Crystal, Space group, System, Functional, Remark, Result
zinc blende GaAs, -, "Hf_Ga center, charge 0, spin 1/2, about D2 symmetry, nucleus: Ga with 4 As at 2.44 to 2.45 Å, 8.04 Å from the atom with the most spin, mean of 4 alike", DD-PBE0 on HSE06 geometries, the isotropic part lacks core polarization, isotropic ⁶⁹Ga hyperfine coupling a 12.3 MHz; axial ⁶⁹Ga hyperfine coupling b (A∥ = a + 2b) 0.40 MHz
pristine GaN(10-10), -, "surface N atom (bonded to 3 Ga, and to Al of the adsorbate; level with the adsorbate-free surface's top heavy atom) beside reacted AlMe2(OiPr) (split into C4H10AlO (on Ga and N) and CH3 (on Ga)), coverage 1.01 per nm²", r2SCAN+rVV10, other products may be lower, shortest bond length N-Ga 1.95 Å; longest bond length N-Ga 1.98 Å; bond length N-Al (to the adsorbate) 1.89 Å
monoclinic HfO2(001)/amorphous SiO2 stack, -, O atom (bonded to 2 Si at 1.61 to 1.62 Å with an angle of 129°; 4.8 Å from the defect's centre; 6.1 Å into the amorphous SiO2 from the other interface) at interstitial H (charge -1; 5.2 Å into the amorphous SiO2 from the interface) in a stack, hybrid DFT (HSE06), one small model of the interface, intrinsic-atomic-orbital (IAO) charge of O (ground state) -0.93 e
"Si(SiH3)3-H + HF (Si-H cleavage in water, Si cluster model)", -, "6 further explicit waters, etchant at 1 mol/L, associative path", ωB97M-V/SMD//B3LYP-D4, this method missed its lab check, "Gibbs energy of the reactant complex relative to the separated reactants (25 °C) 24.8 kJ/mol; Gibbs energy of the intermediate relative to the separated reactants (adduct, 25 °C) 82.4 kJ/mol; Gibbs energy of the second transition state relative to the separated reactants (Si-H breaks and H transfer, 25 °C) 94.9 kJ/mol; Gibbs energy of the product complex relative to the separated reactants (25 °C) -22.8 kJ/mol"
cubic ordered AlSb0.125As0.875, F-43m, "W_i center, an ordered alloy", hybrid DFT (HSE06), a lower state may be missing; this method missed its lab check on levels, zero phonon line (hole capture at charge 0) 1.02 eV; relaxation energy (hole capture at charge 0) 0.14 eV; mean phonon energy (hole capture at charge 0) 39 meV; lower bound on the Huang Rhys factor (hole capture at charge 0) 3.7; classical barrier to nonradiative capture (hole capture at charge 0) 1.33 eV; emission peak if radiative (hole capture at charge 0) 0.88 eV
interstitial O near the interface of HfO2 on Si(001), -, "0.6 Å into the Si from interface 2, the lower (001) face of Si against HfO2, bonded to 2 Si at charge 0, bonded to 1 Hf + 1 Si at charge -2, Fermi level at the VBM of Si, against O2 molecules", hybrid DFT (HSE06), one site in one model; its rebonding leaves an atom further out short of a bond; its depth differs with its charge; not checked against measurements, formation energy (charge -2) -0.99 eV
substitutional Si on the Sn site in a freestanding puckered SnSe monolayer, -, -, r2SCAN+rVV10+SOC, one charge is never the lowest in HSE06 (negative U); an unsure charge correction; such values missed their lab check, transition level above valence band (+2/+1) 0.19 eV; transition level below conduction band (+2/+1) 1.11 eV; transition level relative to the vacuum level (+2/+1) -4.46 eV
GaAlAs2 in the P-4m2 structure with 12.5% Cd occupancy of the Ga sublattice (1.4×10²¹ cm⁻³), -, "ordered alloy, periodic array of neutral dopants, at the undoped r2SCAN lattice, no spin-orbit coupling", LAK on r2SCAN geometries, the same calculation in HSE06 missed its lab check, calculated change in the band gap on doping (between the host-like band edges) -0.004 eV
reaction of H3PO4 with Si(OSiH3)(OH)2–OSiH3 (model compound for SiO2) that cleaves the Si–O linkage in aqueous solution, -, "2 further explicit waters, etchant at 1 mol/L, associative path", LC-ωPBE-D3(BJ)/SMD//B3LYP-D4, this method missed its lab check, "Gibbs energy of the reactant complex relative to the separated reactants (25 °C) 18.2 kJ/mol; Gibbs energy of the first transition state relative to the separated reactants (Si-O forms, 25 °C) 44.5 kJ/mol; Gibbs energy of the first intermediate relative to the separated reactants (adduct, 25 °C) 37.6 kJ/mol; Gibbs energy of the second transition state relative to the separated reactants (H transfer, 25 °C) 62.6 kJ/mol; Gibbs energy of the second intermediate relative to the separated reactants (adduct, 25 °C) 56.3 kJ/mol; Gibbs energy of the product complex relative to the separated reactants (25 °C) 19.2 kJ/mol"
4H-SiC, -, "B_Si–Ge_Si center, 4H polytype, charge 0, spin 1/2, on the hexagonal site of Si and the hexagonal site of Si, about C1 symmetry, nucleus: Si with 4 C at 1.86 to 1.90 Å, 1.86 Å from the atom with the most spin", hybrid DFT (HSE06), the isotropic part lacks core polarization, isotropic ²⁹Si hyperfine coupling a 28.7 MHz; axial ²⁹Si hyperfine coupling b (A∥ = a + 2b) 0.75 MHz
uncovered (110) face of tungsten, -, "O atom (in C8H10O2Ru; bonded to C, and to W of the surface) of the adsorbed product of the step Ru(dmbd)(CO)3 → Ru(dmbd)(CO)2* + CO* (dmbd = 2,3-dimethylbutadiene), coverage 0.88 per nm²", PBEsol ΔSCF on r2SCAN+rVV10 geometries, not checked against measurements; the product may have lower forms, "core-level O 1s binding-energy shift (relative to O bonded to C in gaseous Ru(dmbd)(CO)3, after adding the adsorbate-free surface's work function) -3.40 eV"
(101) surface of α-cristobalite SiO2 with 4.9 Q³ silanols/nm², -, "band of the Si-O stretch of O bonded to Si and Sn (mixed with the Sn-O stretch of O bonded to Si and Sn; one mode per cell) at the reacting site after the step Sn-O-H* + HfCl4 → Sn-O-HfCl3* + HCl (earlier: SnCl4 binds at O-H and loses Cl as HCl, then H2O replaces the grafted group's Cl with OH, releasing HCl (three times)), 1.6 nm² cell", DFT-PBEsol, not checked against measurements; the product may have lower forms, "infrared intensity (per cell, field normal to the surface) 260 km/mol"
amorphous In-Ga-Zn oxide (In:Ga:Zn = 2:1:3), -, "O atom (bonded to 2 In and 2 Zn at 1.94 to 2.28 Å), defect-free, quenched sample 6", HSE06 on r2SCAN geometries, such values missed their lab check; a learned potential made the glass, quadrupole coupling C_Q of ¹⁷O 1.63 MHz
"MoF6 adsorbed on hydroxylated bixbyite In2O3(111), with 3.4 bridging OH per nm²", -, "coverage 0.56 per nm², reacted: split into MoOF5 (with O from the surface, on In) and F (on In), 1 Mo-F bond opened", ωB97M-V//r2SCAN+rVV10, not checked against measurements; other products may be lower, reactive adsorption energy from the gas (negative if exothermic) -3.46 eV
layered hexagonal (held flat) AlN with Nd on 4.17% of the cation sites, -, "stress-free, one quasi-random Al46Nd2N48 cell", DFT-PBEsol, not checked against measurements, lattice constant a 3.335 Å; lattice constant c 4.227 Å
a-InGaZnO4 model prepared by cooling at 3 K/ps, -, "O atom (bonded to 1 In, 1 Ga and 1 Zn; to 2 In, 1 Ga and 1 Zn without the defect; 3.21 Å from the defect) at an O vacancy (charge +2; the missing O was bonded to 1 In and 1 Ga; nearest metals In at 2.3 Å, Zn at 2.9 Å, Ga at 3.1 Å, In at 3.2 Å and In at 3.3 Å)", DFT (r2SCAN), "not checked against measurements; a learned potential made the glass; includes a lasting rearrangement of the glass; without the cell's charged background, about 0.2 eV higher per unit of positive charge; with the core hole its sign may differ", initial-state O 1s binding-energy shift (relative to its element's mean in the defect-free film) 0.51 eV; initial-state O 1s binding-energy shift (relative to the same atom without the defect) -0.11 eV